- InZr2N (R-3m, rhombohedral): PBEsol (remark: without LO-TO splitting) top optical phonon 528 cm-1
- Ni2LiSi (Fm-3m, cubic): r2SCAN (remark: without LO-TO splitting) top optical phonon 516 cm-1
- Nb3HfN4 (I4/mmm, tetragonal): MACE-MPA-0 (machine-learned potential) (remark: without LO-TO splitting) top optical phonon 474 cm-1
- ZnSnTe2 (R-3m): PET-OMAD-S (machine-learned potential) (remark: without LO-TO splitting) top optical phonon 138 cm-1